compound; symmetry; system; theory; result
ScAgCuIn; F-43m; +2% biaxial strain in the (001) plane, other dimensions held; SG4; "density of states within about 0.2 eV of the Fermi level 0.394 states/eV per atom; mean Fermi velocity 5.873 10⁵ m/s; energy relative to the unstrained cell 8.594 meV/atom; mean in-plane stress, positive in tension 3.936 GPa"
monoclinic Ga3Al2N4Sb; No. 8; -; GGA-PBEsol; energy of formation -0.52 eV per atom
rhombohedral LaOsH6; No. 166; same cell size and shape as ThOsH6; HSE06 hybrid DFT; net moment 0.12 μB per atom
tetragonal Ca2PtH4; No. 139; -; r2SCAN meta-GGA; hole mass (harmonic mean over directions) 0.336 m_e